Simulation summary

r²SCAN predicts that the TaRh<sub>2</sub>Al(110) surface [P4/mmm] (10.2 Å film) has an E<sub>surf</sub> of 2.54 J/m^2. DD-r²SCANH predicts that Ga incorporated on the In sublattice (next to 3 As and 1 P) in In<sub>2</sub>Al<sub>4</sub>P<sub>3</sub>As<sub>3</sub> [P3m1] (1 in 8) has a theoretical widest band gap in the vicinity of the Fermi level of 1.979 eV and a theoretical energy separation between the highest filled and lowest empty states of 1.979 eV. HSE06 predicts that the LaPd<sub>4</sub>Ge<sub>2</sub>(001) surface [P4<sub>2</sub>/mnm] (5.9 Å film) has a theoretical VBM–CBM gap of 0.00 eV. GGA-PBEsol predicts that neutral antisite Cu on the Au sublattice in Cs<sub>4</sub>AuCuAs<sub>2</sub> [C2/m] (32-atom cell) has a theoretical widest band gap in the vicinity of the Fermi level of 0.819 eV and a theoretical energy separation between the highest filled and lowest empty states of 0.819 eV. r²SCAN+rVV10 gives neutral antisite Se on the Bi sublattice (site 1 of 2) in parkerite-type Ni<sub>3</sub>Bi<sub>2</sub>Se<sub>2</sub> (28-atom cell) a density of electronic states g(E) within roughly 0.4 eV on either side of the Fermi level of 0.379 states/eV per atom. r²SCAN+D3(BJ)-ATM gives a neutral In vacancy defect (site 2 of 3) in Ca<sub>2</sub>RhIn<sub>8</sub> [P4/mmm] (33-atom cell, from the pure elements) an E<sub>form</sub> of 1.07 eV. rVV10 gives a sheet of Te2O3F2 [P-1] (1 layer) a cleaving energy of 0.64 J/m^2. r²SCAN predicts that neutral antisite S on the Te sublattice (next to 2 Mo and 1 W) in a sheet of WMoS<sub>2</sub>Te<sub>2</sub> (36-atom cell) (remark: doubtful) has an ionization potential of 4.52 eV.